DFT results

2H-WS2 (P63/mmc) (scheme: MBD-FI, parts: layers) was studied in HSE06 without dispersion (on r2SCAN+rVV10's structures), where its exfoliation energy E_exf at the HSE06 level with no vdW term equals -3.3 meV/Å^2. Within HSE06 without dispersion (on r2SCAN+rVV10's structures), GaSiSbSe (R3m) (scheme: MBD-FI, parts: layers) is found to have an exfoliation energy E_exf at the HSE06 level with no vdW term of -0.9 meV/Å^2.